Computed values

Within MACE-MPA-0 (machine-learned potential), orthorhombic Cd$_2$MgO$_6$Zn$_3$ in No. 47 (remark: doubtful: the cell and its end members may not have kept one structure) is found to have an excess enthalpy over a mechanical mixture of Pmmm MgZnO$_2$ and Pmmm CdZnO$_2$ of 51.93 meV/atom.